Simulation summary

Sr₄As₂Te (space group I4₁/amd), selenium dopant on an arsenic site (Se_As), on 1 of 8 sublattice sites by DFT-r2SCAN → substitution energy -0.80 eV
gamma-gallium(II) selenide (space group R3m), lead dopant on a gallium site (Pb_Ga) (site 2 of 2), on 1 of 14 sublattice sites by HSE06+D3(BJ) (remark: doubtful: it includes the strain energy of another functional's geometry) → substitution energy 2.17 eV
Sr₇Ag₃ (space group P6₃mc), indium dopant on a silver site (In_Ag), on 1 of 12 sublattice sites by DFT-r2SCAN → substitution energy -0.43 eV
PdGeSe₃ (space group C2/m), silicon dopant on a germanium site (Si_Ge), on 1 of 6 sublattice sites by PET-OMat-S (machine-learned potential) (remark: doubtful: it includes the strain energy of another functional's geometry) → substitution energy -0.48 eV